Computed values

According to DFT-HSE06, Mn on Al's site in wurtzite AlN (space group P63mc) (charge +2, spin 1, about C3v symmetry, nucleus: Al with 4 N at 1.89 Å, 5.02 Å from the atom with the most spin) has a quadrupole coupling constant C_Q(²⁷Al) of -0.16 MHz and a Voronoi spin population of the atom of 0.000 electrons.
At the DFT-HSE06 level, a defect pair of an aluminum-for-hafnium substitution and an aluminum-for-hafnium substitution in ordered Hf₀.₅Zr₀.₅O₂ (space group Pc) (polar orthorhombic phase, Hf and Zr in alternate (001) planes, charge -1, spin 1/2, about C1 symmetry, nucleus: Al with 5 O at 1.86 to 2.21 Å, part of the defect, 2.75 Å from the atom with the most spin) (remark: this charge is never the stable one) shows a quadrupole coupling constant C_Q(²⁷Al) of 6.79 MHz, an asymmetry of the EFG tensor of 0.26, a Voronoi spin population of the atom of -0.001 electrons, a spin-up minus spin-down s occupation in the atom's PAW sphere of -0.001 electrons and an integrated p spin density inside the atomic PAW sphere of -0.001 electrons.
At the DD-PBE0 on HSE06 geometries level, a chromium-for-aluminum substitution in sapphire (aluminum(III) oxide) (charge +1, spin 1, about C1 symmetry, nucleus: Al with 6 O at 1.85 to 1.96 Å, 3.26 Å from the atom with the most spin, mean of 2 alike) shows a quadrupole coupling constant C_Q(²⁷Al) of -1.78 MHz and a Voronoi spin population of the atom of 0.003 electrons.
According to DFT-HSE06, a defect pair of an aluminum-for-silicon substitution and sodium in an interstitial position in alpha-quartz silicon(IV) oxide (charge -1, spin 1/2, about C1 symmetry, nucleus: Al with 4 O at 1.71 to 1.78 Å, part of the defect, 3.24 Å from the atom with the most spin) (remark: this charge is never the stable one) has a quadrupole coupling constant C_Q(²⁷Al) of 6.72 MHz, an asymmetry of the EFG tensor of 0.43 and a Voronoi spin population of the atom of 0.001 electrons.
At the PBEsol on HSE06 geometries level, a defect pair of substitutional aluminum and substitutional beryllium in C (carbon) (space group Fd3̄m) (charge +1, spin 1, about C3v symmetry, nucleus: Al with 1 Be at 1.94 Å and 6 C at 1.96 to 2.14 Å, part of the defect, 1.96 Å from the atom with the most spin) shows a quadrupole coupling constant C_Q(²⁷Al) of -4.98 MHz and a Voronoi spin population of the atom of 0.086 electrons.